Simulation summary

1T-HfS2 in P-3m1, +0.75% biaxial strain in the (0001) plane
functional: QSGW
calculated minimum direct energy gap: 3.225 eV

CaHfF6 in Fm-3m, #225
functional: DD-r2SCANH
calculated minimum direct energy gap: 13.70 eV

LaLu3Se4F4 in Imm2, on the lattice of LaLu3S4F4
functional: DD-PBE0+SOC
calculated minimum direct energy gap: 2.522 eV

Mg3ZnSTe3 in R3m, #160
functional: HSE06
calculated minimum direct energy gap: 2.288 eV

CeSnO4 in P4/mmm, #123
functional: rVV10+U+SOC
calculated minimum direct energy gap: 0.657 eV

nitratine (NaNO3)
functional: HSE06
calculated minimum direct energy gap: 5.492 eV

CaSnF6 in P312, #149
functional: LDA
calculated minimum direct energy gap: 5.697 eV

CdGaSbSe in R3m, #160
functional: r²SCAN
calculated minimum direct energy gap: 0.572 eV